LaSc2Pt4Al (space group R-3m) by r2SCAN -> volume-normalised absorption cross-section of a small spherical particle in water over 400–700 nm 22 μm²/μm³, volume-normalised absorption cross-section of a small spherical particle in water over 700–1350 nm 3.2 μm²/μm³
Ca2ZnAl7 (space group P4mm) by r2SCAN -> volume-normalised absorption cross-section of a small spherical particle in water over 400–700 nm 8.0 μm²/μm³, volume-normalised absorption cross-section of a small spherical particle in water over 700–1350 nm 4.8 μm²/μm³
Nb2Co6B (space group Fm-3m) by r2SCAN -> volume-normalised absorption cross-section of a small spherical particle in water over 400–700 nm 7.6 μm²/μm³, volume-normalised absorption cross-section of a small spherical particle in water over 700–1350 nm 2.4 μm²/μm³
Cu5Ge (space group R32) by r2SCAN -> volume-normalised absorption cross-section of a small spherical particle in water over 400–700 nm 20 μm²/μm³, volume-normalised absorption cross-section of a small spherical particle in water over 700–1350 nm 2.5 μm²/μm³
MgIn5Sn2 (space group Pbam) by r2SCAN -> volume-normalised absorption cross-section of a small spherical particle in water over 400–700 nm 4.1 μm²/μm³, volume-normalised absorption cross-section of a small spherical particle in water over 700–1350 nm 1.0 μm²/μm³
Ba6RhAu (space group C2/m) by r2SCAN+rVV10 -> volume-normalised absorption cross-section of a small spherical particle in water over 400–700 nm 35 μm²/μm³, volume-normalised absorption cross-section of a small spherical particle in water over 700–1350 nm 8.8 μm²/μm³
CaAu2GaGe (space group P4/nmm) by r2SCAN -> volume-normalised absorption cross-section of a small spherical particle in water over 400–700 nm 23 μm²/μm³, volume-normalised absorption cross-section of a small spherical particle in water over 700–1350 nm 6.1 μm²/μm³
Zr9Mo4Ru (space group P63/mmc) by r2SCAN -> volume-normalised absorption cross-section of a small spherical particle in water over 400–700 nm 12 μm²/μm³, volume-normalised absorption cross-section of a small spherical particle in water over 700–1350 nm 3.6 μm²/μm³
Ba2Zn15In2 (space group R-3m) by r2SCAN -> volume-normalised absorption cross-section of a small spherical particle in water over 400–700 nm 8.1 μm²/μm³, volume-normalised absorption cross-section of a small spherical particle in water over 700–1350 nm 2.5 μm²/μm³
Y3RhAl3Sn2 (space group P-62m) by r2SCAN -> volume-normalised absorption cross-section of a small spherical particle in water over 400–700 nm 11 μm²/μm³, volume-normalised absorption cross-section of a small spherical particle in water over 700–1350 nm 4.0 μm²/μm³
Ba2PdPtCu6 (space group R-3m) by r2SCAN -> volume-normalised absorption cross-section of a small spherical particle in water over 400–700 nm 20 μm²/μm³, volume-normalised absorption cross-section of a small spherical particle in water over 700–1350 nm 4.0 μm²/μm³
Ho3Ag3Ga8 (space group Immm) by r2SCAN -> volume-normalised absorption cross-section of a small spherical particle in water over 400–700 nm 10 μm²/μm³, volume-normalised absorption cross-section of a small spherical particle in water over 700–1350 nm 3.6 μm²/μm³
MgGaGe (space group R-3m) by r2SCAN -> volume-normalised absorption cross-section of a small spherical particle in water over 400–700 nm 8.6 μm²/μm³, volume-normalised absorption cross-section of a small spherical particle in water over 700–1350 nm 3.4 μm²/μm³
Rh3B (space group Imm2) by r2SCAN -> volume-normalised absorption cross-section of a small spherical particle in water over 400–700 nm 12 μm²/μm³, volume-normalised absorption cross-section of a small spherical particle in water over 700–1350 nm 2.9 μm²/μm³
Rh7In (space group Fm-3m) by r2SCAN -> volume-normalised absorption cross-section of a small spherical particle in water over 400–700 nm 11 μm²/μm³, volume-normalised absorption cross-section of a small spherical particle in water over 700–1350 nm 1.8 μm²/μm³
La2CuAu3Si4 (space group P-4m2) by r2SCAN -> volume-normalised absorption cross-section of a small spherical particle in water over 400–700 nm 14 μm²/μm³, volume-normalised absorption cross-section of a small spherical particle in water over 700–1350 nm 7.0 μm²/μm³
Ag5Ge2O6 (space group P-31m) by r2SCAN -> volume-normalised absorption cross-section of a small spherical particle in water over 400–700 nm 9.9 μm²/μm³, volume-normalised absorption cross-section of a small spherical particle in water over 700–1350 nm 11 μm²/μm³
Hf2Ir (space group Fd-3m) by r2SCAN -> volume-normalised absorption cross-section of a small spherical particle in water over 400–700 nm 11 μm²/μm³, volume-normalised absorption cross-section of a small spherical particle in water over 700–1350 nm 4.1 μm²/μm³
InSnTe2 (space group R-3m) by r2SCAN+rVV10 -> volume-normalised absorption cross-section of a small spherical particle in water over 400–700 nm 10 μm²/μm³, volume-normalised absorption cross-section of a small spherical particle in water over 700–1350 nm 5.0 μm²/μm³
Rh2AuIn2 (space group P4/mbm) by r2SCAN -> volume-normalised absorption cross-section of a small spherical particle in water over 400–700 nm 21 μm²/μm³, volume-normalised absorption cross-section of a small spherical particle in water over 700–1350 nm 6.2 μm²/μm³
Sc3AgC (space group Pm-3m) by r2SCAN -> volume-normalised absorption cross-section of a small spherical particle in water over 400–700 nm 15 μm²/μm³, volume-normalised absorption cross-section of a small spherical particle in water over 700–1350 nm 7.3 μm²/μm³
Hf4Rh7Si6 (space group Im-3m) by r2SCAN -> volume-normalised absorption cross-section of a small spherical particle in water over 400–700 nm 9.4 μm²/μm³, volume-normalised absorption cross-section of a small spherical particle in water over 700–1350 nm 2.3 μm²/μm³
Ti5WIr4 (space group P4/mmm) by r2SCAN -> volume-normalised absorption cross-section of a small spherical particle in water over 400–700 nm 11 μm²/μm³, volume-normalised absorption cross-section of a small spherical particle in water over 700–1350 nm 4.7 μm²/μm³
Ni2GeP (space group Pbcm) by r2SCAN -> volume-normalised absorption cross-section of a small spherical particle in water over 400–700 nm 21 μm²/μm³, volume-normalised absorption cross-section of a small spherical particle in water over 700–1350 nm 5.8 μm²/μm³
La2AlSi3 (space group Imm2) by r2SCAN -> volume-normalised absorption cross-section of a small spherical particle in water over 400–700 nm 16 μm²/μm³, volume-normalised absorption cross-section of a small spherical particle in water over 700–1350 nm 6.0 μm²/μm³
TbCoSi2 (space group Cmcm) by r2SCAN -> volume-normalised absorption cross-section of a small spherical particle in water over 400–700 nm 16 μm²/μm³, volume-normalised absorption cross-section of a small spherical particle in water over 700–1350 nm 8.0 μm²/μm³
Sr2MgAg3 (space group Cm) by r2SCAN -> volume-normalised absorption cross-section of a small spherical particle in water over 400–700 nm 31 μm²/μm³, volume-normalised absorption cross-section of a small spherical particle in water over 700–1350 nm 5.6 μm²/μm³
Mg2Zr3Pd3 (space group P63/mcm) by r2SCAN -> volume-normalised absorption cross-section of a small spherical particle in water over 400–700 nm 18 μm²/μm³, volume-normalised absorption cross-section of a small spherical particle in water over 700–1350 nm 4.7 μm²/μm³
Hf6RuSb2 (space group P-62m) by r2SCAN -> volume-normalised absorption cross-section of a small spherical particle in water over 400–700 nm 14 μm²/μm³, volume-normalised absorption cross-section of a small spherical particle in water over 700–1350 nm 4.8 μm²/μm³
MgAg3ZnAl (space group Cmcm) by r2SCAN -> volume-normalised absorption cross-section of a small spherical particle in water over 400–700 nm 14 μm²/μm³, volume-normalised absorption cross-section of a small spherical particle in water over 700–1350 nm 3.5 μm²/μm³
Ca2Rh5GaB2 (space group P4/mbm) by r2SCAN -> volume-normalised absorption cross-section of a small spherical particle in water over 400–700 nm 17 μm²/μm³, volume-normalised absorption cross-section of a small spherical particle in water over 700–1350 nm 8.0 μm²/μm³
Ru2ZnSb (space group Fm-3m) by r2SCAN -> volume-normalised absorption cross-section of a small spherical particle in water over 400–700 nm 14 μm²/μm³, volume-normalised absorption cross-section of a small spherical particle in water over 700–1350 nm 10 μm²/μm³